* tetragonal Al₃PSb₂ [#119], -1% biaxial strain in the (110) plane: LMBJ computed direct gap Eg,dir 1.391 eV
* monoclinic Br₂CaI₄Th [#5]: r2SCAN+D4 computed E_gap 3.33 eV
* orthorhombic CoCuIn₂ [#44]: PBEsol+SOC electronic density of states near the Fermi level (within about 0.2 eV) 0.575 states/eV per atom, largest local magnetic moment (spin contribution) 0.232 μ_B, maximum on-site orbital magnetic moment (absolute value) 0.010 μ_B
* orthorhombic HfNNb [#65]: r2SCAN-L V/N 14.5 Å3/atom